Calculated properties

A magnesium-site vacancy in Mg2Zn3SeS4 (I-4m2) was studied in r²SCAN with HSE06 band edges (remark: further charges may be stable), where its (2+/0) defect level above the top of the valence band equals 0.68 eV, its (2+/0) defect level below the bottom of the conduction band equals 2.85 eV, its (−/2−) defect level above the top of the valence band equals 2.02 eV and its (−/2−) defect level below the bottom of the conduction band equals 1.51 eV.

A random mixed crystal of PbxMg1−xS (x = 0.491) (Fm-3m) was studied in hybrid DFT (HSE06), where its calculated fundamental gap including spin–orbit effects equals 1.65 eV.

A neutral tellurium-site vacancy in Cd3ZnTe4 (P-43m) (Te-rich growth conditions) was studied in r²SCAN+rVV10, where its ΔE_f without atomic relaxation equals 3.98 eV and its ΔM_net equals 0.0 μ_B.

Within r²SCAN with HSE06 band edges, germanium substituting for phosphorus in boron subphosphide (B6P) (R-3m) (growth conditions most conducive to defect formation) is found to have a defect formation energy of the +1 charge state for E_F at the valence band edge of 1.61 eV, a defect formation energy of the 0 charge state for E_F at the valence band edge of 0.99 eV and a defect formation energy of the -1 charge state for E_F at the valence band edge of 1.86 eV.

Within DFT (r2SCAN), manganese dissolved at low concentration in NiAs-type rhodium monotelluride (remark: it replaces Te) is found to have a ΔH_sol at saturation of 0.36 eV, a solute misfit volume of -7.9 Å³ per solute atom and an impurity magnetic moment of 4.2 μ_B.

Within DFT (r2SCAN), a neutral gallium-site vacancy in BaGa4O7 (P6_3/m) (Wyckoff 4e, x = 0, y = 0, z = 0.12, gallium-rich growth conditions) is found to have a ΔE_f without atomic relaxation of 10.18 eV and a ΔM_net of 1 μ_B.

Zirconium substituting for bismuth in bismuth phosphate (BiPO4) (P2_1/m) was studied in r²SCAN with HSE06 band edges, where its 0–0 transition energy for hole capture starting from charge state 0 equals 3.49 eV, its relaxation energy E_rel (hole capture, initial charge 0) equals 1.63 eV, its average phonon energy ⟨ħω⟩ for hole trapping at a defect of charge 0 equals 39 meV, its classical nonradiative hole-trapping barrier (defect charge 0 before capture) equals 0.53 eV, its peak emission energy E_em for hole capture at charge 0 (if radiative) equals 1.85 eV and its photoluminescence linewidth at 300 K for recombination of a valence-band hole with the defect in charge state 0 equals 0.74 eV.

Within hybrid DFT (HSE06), interstitial H in YVO4 (Cmcm) is found to have a (+/0) defect level above the top of the valence band of 3.22 eV and a (+/0) defect level below the bottom of the conduction band of 1.66 eV.